Computed values

| formula | system | theory | remark | k_t² [%] |
|---|---|---|---|---|
| wurtzite GaN with Be on 12.5% of the cation sites and Ge on 12.5% of the cation sites | stress-free, one quasi-random Ga36Be6Ge6N48 cell | PBEsol | not checked against measurements | 1.0 |
| Be/Ge co-substituted wurtzite GaN with cation-site fractions of 16.7% Be and 16.7% Ge | stress-free, one quasi-random Ga32Be8Ge8N48 cell | r2SCAN+rVV10 | not checked against measurements | 0.9 |
| Sr/Ti co-substituted wurtzite GaN with cation-site fractions of 25% Sr and 25% Ti | stress-free, one quasi-random Ga24Sr12Ti12N48 cell | r2SCAN | not checked against measurements | 4.2 |
| wurtzite ZnO with Sc on 12.5% of the cation sites and compensating vacancies on 6.25% of the cation sites | stress-free, one quasi-random Zn39Sc6O48 cell | r2SCAN+rVV10 | not checked against measurements | 16.5 |